{"formula": "Na6CaLaTe2", "sg": "P4/nmm", "xc": "r²SCAN", "ΔR between polarizations at 800 nm [points]": 8}
{"formula": "trigonal calcium aluminum zirconium nitride CaAlZr6N8", "sg": "P3m1", "xc": "r²SCAN", "ΔR between polarizations at 800 nm [points]": 2}
{"formula": "cubic Li-Pd-Al compound LiPd2Al4", "sg": "Fd-3m", "xc": "r²SCAN", "ΔR between polarizations at 800 nm [points]": 0}
{"formula": "tetragonal sodium lithium telluride Na5Li2Te2", "sg": "P4/nmm", "xc": "r²SCAN", "ΔR between polarizations at 800 nm [points]": 14}
{"formula": "rhombohedral lithium calcium lanthanum telluride Li12Ca2La2Te3", "sg": "R-3m", "xc": "r²SCAN", "ΔR between polarizations at 800 nm [points]": 3}
{"formula": "trigonal Ti7Ge2N10", "sg": "P-3m1", "xc": "r²SCAN", "ΔR between polarizations at 800 nm [points]": 1}